Computed values

According to r²SCAN, trigonal NiCuAl (space group P3m1) has a density of states within about 0.2 eV of the Fermi level of 0.503 states/eV per atom and a mean Fermi velocity of 5.150 10⁵ m/s.

At the GGA-PBE level, a 2D sheet of NbSnS₄ shows a density of states within about 0.2 eV of the Fermi level of 0.456 states/eV per atom.

According to GGA-PBEsol, W2CoB2 (space group Immm) (at 4 GPa) has a density of states within about 0.2 eV of the Fermi level of 0.471 states/eV per atom.

At the r²SCAN level, Sn2TiTaO6 (space group Pmm2) (-1% biaxial strain in the (001) plane) shows a density of states within about 0.2 eV of the Fermi level of 0.266 states/eV per atom, an energy relative to the unstrained cell of 1.709 meV/atom and a mean in-plane stress, positive in tension of -1.916 GPa.

At the revTPSS level, rhombohedral Mg₃Ag₄In (space group R-3m) shows a density of states within about 0.2 eV of the Fermi level of 0.252 states/eV per atom.

At the GGA-PBE level, hexagonal AuCuV₂Te₄ (space group P-6m2) shows a density of states within about 0.2 eV of the Fermi level of 0.924 states/eV per atom, a spin polarisation near the Fermi level of 91.80 % and a largest spin moment on one atom of 2.033 μB.

At the r²SCAN level, PtAgSn2 (space group P-3m1) shows a density of states within about 0.2 eV of the Fermi level of 0.381 states/eV per atom and a mean Fermi velocity of 8.875 10⁵ m/s.

According to GGA-PBE, VMoN2 (space group P-6m2) (-1.5% biaxial strain in the (0001) plane, other dimensions held) has a density of states within about 0.2 eV of the Fermi level of 0.490 states/eV per atom.

According to GGA-PBEsol, tetragonal LaMnAl₂ (space group P4/mmm) has a density of states within about 0.2 eV of the Fermi level of 0.908 states/eV per atom, a mean Fermi velocity of 2.674 10⁵ m/s, a spin polarisation near the Fermi level of -17.95 % and a largest spin moment on one atom of 1.381 μB.

At the r²SCAN level, trigonal CoIr₂ (space group P-3m1) shows a density of states within about 0.2 eV of the Fermi level of 0.943 states/eV per atom, a mean Fermi velocity of 4.884 10⁵ m/s, a spin polarisation near the Fermi level of -21.56 % and a largest spin moment on one atom of 1.822 μB.

According to WC, AuSiAs (space group F-43m) (on the lattice of NiSiAs) (remark: doubtful) has a density of states within about 0.2 eV of the Fermi level of 0.138 states/eV per atom.

According to LDA, a 2D sheet of Al₂Se₂Te has a density of states within about 0.2 eV of the Fermi level of 0.214 states/eV per atom.

According to LDA, tetragonal Ti₄CoNiCu₂ (space group P4mm) has a density of states within about 0.2 eV of the Fermi level of 1.017 states/eV per atom, a spin polarisation near the Fermi level of -14.64 % and a largest spin moment on one atom of 0.602 μB.

At the GGA-PBE level, high-temperature hexagonal CsCuCl₃ (space group P6₃/mmc) shows a density of states within about 0.2 eV of the Fermi level of 0.817 states/eV per atom, a spin polarisation near the Fermi level of -98.53 % and a largest spin moment on one atom of 0.531 μB. In experiments on CsCuCl3 (phase not stated), the ordered moment is 0.58 μB (for Cu, 4.2 K, neutron diffraction).

According to GGA-PBEsol, W7Mo (space group P-4m2) (+1.6% uniaxial strain along [001], other dimensions held) has a density of states within about 0.2 eV of the Fermi level of 0.332 states/eV per atom.

At the GGA-PBE level, CoCu (space group Cmmm) (at 6 GPa) shows a density of states within about 0.2 eV of the Fermi level of 0.981 states/eV per atom, a mean Fermi velocity of 3.314 10⁵ m/s, a spin polarisation near the Fermi level of -66.69 % and a largest spin moment on one atom of 1.590 μB.

According to PBE+D3(BJ), orthorhombic ordered RuCl₂.₅Br₀.₅ (space group Amm2) has a density of states within about 0.2 eV of the Fermi level of 0.718 states/eV per atom.

According to GGA-PBE, tetragonal ZrCd₂ (space group I4/mmm) ((001) biaxial strain, ε = -3%) has a density of states within about 0.2 eV of the Fermi level of 0.687 states/eV per atom, a mean Fermi velocity of 5.454 10⁵ m/s and a mean in-plane stress, positive in tension of -2.482 GPa.

According to GGA-PBE, monoclinic CSi₃ (space group C2) has a density of states within about 0.2 eV of the Fermi level of 0.259 states/eV per atom.

According to r²SCAN, Ga2AlSb3 (space group C2/m) (+2% biaxial strain in the (001) plane, other dimensions held) has a density of states within about 0.2 eV of the Fermi level of 0.338 states/eV per atom, an energy relative to the unstrained cell of 7.797 meV/atom and a mean in-plane stress, positive in tension of 2.601 GPa.

At the WC level, rhombohedral TiBiMn₂O₆ (space group R3) shows a density of states within about 0.2 eV of the Fermi level of 0.414 states/eV per atom, a spin polarisation near the Fermi level of -99.99 % and a largest spin moment on one atom of 3.793 μB.

At the LDA level, rhombohedral Nb₃WMo₃ (space group R3m) ((0001) biaxial strain, ε = +1%) shows a density of states within about 0.2 eV of the Fermi level of 0.838 states/eV per atom.

According to r²SCAN, cubic Be₂Si (space group Fm-3m) ((001) biaxial strain, ε = +0.5%) has a density of states within about 0.2 eV of the Fermi level of 0.121 states/eV per atom, an energy relative to the unstrained cell of 0.226 meV/atom and a mean in-plane stress, positive in tension of 0.668 GPa.

According to GGA-PBE, tetragonal PdPb₂ (space group I4/mcm) has a density of states within about 0.2 eV of the Fermi level of 0.489 states/eV per atom.

According to rev-vdW-DF2, orthorhombic Cr₂AsBr₂I (space group Pmm2) (lattice fixed to that of Cr₂PBr₂I) has a density of states within about 0.2 eV of the Fermi level of 0.362 states/eV per atom, a spin polarisation near the Fermi level of 91.30 % and a largest spin moment on one atom of 3.129 μB.

According to GGA-PBE, NbMoRuCo (space group Pmmm) (+0.5% biaxial strain in the (100) plane) has a density of states within about 0.2 eV of the Fermi level of 1.055 states/eV per atom and a mean Fermi velocity of 4.493 10⁵ m/s.

According to PW91, cubic NiIr (space group Pm-3m) (at 1.5 gigapascals) has a density of states within about 0.2 eV of the Fermi level of 1.122 states/eV per atom and a mean Fermi velocity of 4.170 10⁵ m/s.

At the GGA-PBE level, rhombohedral ordered InP₀.₅Sb₀.₅ (space group R-3m) shows a density of states within about 0.2 eV of the Fermi level of 0.489 states/eV per atom and a mean Fermi velocity of 7.844 10⁵ m/s.

According to rev-vdW-DF2, trigonal NbWSe₃Te (space group P3m1) ((0001) biaxial strain, ε = +2%) has a density of states within about 0.2 eV of the Fermi level of 0.517 states/eV per atom, an energy relative to the unstrained cell of 9.505 meV/atom and a mean in-plane stress, positive in tension of 3.419 GPa.

At the revPBE level, rhombohedral CoFe (space group R-3m) shows a density of states within about 0.2 eV of the Fermi level of 1.127 states/eV per atom, a mean Fermi velocity of 2.873 10⁵ m/s, a spin polarisation near the Fermi level of -44.92 % and a largest spin moment on one atom of 2.450 μB. In the lab, Fe0.5Co0.5 (B2, Pm-3m) shows an ordered moment of 3 μB (for Fe, ordered alloy, approximate value, polarised neutron diffraction).

According to GGA-PBE, hexagonal VNbCP (space group P-6m2) ((10-10) biaxial strain, ε = -1.6%) has a density of states within about 0.2 eV of the Fermi level of 0.382 states/eV per atom, an energy relative to the unstrained cell of 8.755 meV/atom and a mean in-plane stress, positive in tension of -7.297 GPa.

At the optB88-vdW level, 2H-NbSe₂ ((0001) biaxial strain, ε = +0.5%) shows a density of states within about 0.2 eV of the Fermi level of 0.933 states/eV per atom.